Computed values

Q: What does DFT (PBEsol) give for CaHOF [R3m, No. 160] (ε_biax = +1.6% in the (0001) plane, all other strains zero)?
A: The ε(0) is 5.9.